* CMoV in P3m1, (11-20) surface plane, 5.9 Å thick layer: r2SCAN surface energy 3.49 J/m2
* Pb2SSe2Sn in Imm2, (100) surface plane, 8.4 Å thick layer: N12 (remark: doubtful: it includes the strain energy of another functional's geometry) surface energy 0.15 J/m2
* BeZnS2 in Cm, (010) surface, 5.4 Å film: BEEF-vdW (remark: doubtful: it includes the strain energy of another functional's geometry) surface energy 0.57 J/m2
* cubic boron arsenide, (110) surface plane, 16.9 Å thick layer: LDA (remark: doubtful: it includes the strain energy of another functional's geometry) surface energy 1.85 J/m2
* Cu2Li2S4Ti in I-42m, (001) surface plane, 5.6 Å thick layer: HSE06 surface energy 0.37 J/m2
* Cs2PtHgBr6 in I4/mmm, (100) surface, 3.9 Å film: r2SCAN surface energy 0.17 J/m2
* Au4Bi3Sn2 in C2/m, (001) surface plane, 8.1 Å thick layer: HSE06 (remark: doubtful: it includes the strain energy of another functional's geometry) surface energy 0.27 J/m2
* PPt3Y in I4mm, (100) surface plane, 4.0 Å thick layer: MS1 (remark: doubtful: it includes the strain energy of another functional's geometry) surface energy 1.49 J/m2
* C2Mo2NbW in P21, (001) surface plane, 6.1 Å thick layer: r²SCAN+D3(BJ) (remark: doubtful: it includes the strain energy of another functional's geometry) surface energy 3.72 J/m2
* Co2Ge3RhSc3 in Amm2, (010) surface plane, 22.1 Å thick layer: HSE06 (remark: doubtful: it includes the strain energy of another functional's geometry) surface energy 2.20 J/m2
* F6LiSrZn in P312, (11-20) surface plane, 10.3 Å thick layer: PET-MAD-S 1.6 (machine-learned potential) surface energy 0.56 J/m2
* Sc6Ru5Sn in Immm, (001) surface, 6.8 Å film: HSEsol (remark: doubtful: it includes the strain energy of another functional's geometry) surface energy 2.53 J/m2
* AlRhRuSi in F-43m, (110) surface plane, 8.3 Å thick layer: HSE06 (remark: doubtful: it includes the strain energy of another functional's geometry) surface energy 1.83 J/m2
* Sc6SiSn2 in P-62m, (10-10) surface plane, 13.3 Å thick layer: PET-OMAD-S (machine-learned potential) surface energy 1.30 J/m2
* RuTaTi4 in C2/m, (010) surface plane, 8.9 Å thick layer: MACE-MPA-0 (machine-learned potential) surface energy 1.90 J/m2
* As2BaFeMn in I-4m2, (100) surface plane, 5.9 Å thick layer: HSE06 (remark: doubtful: it includes the strain energy of another functional's geometry) surface energy 0.99 J/m2